Calculated properties

formula  system  functional  remark  log10 of the equilibrium fractional coverage of the molecular (non-dissociated) precursor state at 250 °C, ignoring its reactions
OH-terminated amorphous SiO2 (4.1 OH nm⁻²)  tetrakis(tert-butoxo)hafnium adsorbed on a full inhibitor layer of trimethoxy(propyl)silane (bound by Si(nPr)(OMe)3 + H* → SiC5H13O2* + CH4O; 2.8 per nm²), less one molecule per cell,, 1.45 nm² cell, gas at 10 Pa  transition-state theory on r2SCAN+rVV10  not checked against measurements; crowded by its periodic images; one patch of a glass that a learned potential made; the slab has a lower form; with estimated vibrations  -8.2
a-Si3N4 with an areal density of 4.3 per nm² for NH2 and 4.3 per nm² for NH  HfCl4 adsorbed on a full inhibitor layer of butylamine (bound by BuNH2 → C4H11N*; 1.7 per nm²), 1.16 nm² cell, gas at 10 Pa  transition-state theory on optB88-vdW//r2SCAN+rVV10  not checked against measurements; one patch of a glass that a learned potential made; the slab has a lower form; with estimated vibrations  0.0
bare W(110)  (cyclopentadienyl)trimethoxohafnium adsorbed on a full inhibitor layer of butanethiol (bound by BuSH → C4H9* + S* + ½ H2; 2.7 per nm²), less one molecule per cell,, 1.48 nm² cell, gas at 10 Pa  transition-state theory on r2SCAN+rVV10  not checked against measurements; with estimated vibrations  -5.2